Q: What does DFT-PBEsol give for tetragonal Cs2PbClI4Br in #107 (remark: doubtful: the cell and its end members may not have kept one structure)?
A: The energy relative to the composition-weighted average of Cs2PbClBr5 and Cs2PbClI5 in their I4mm forms is 1.990 meV/atom.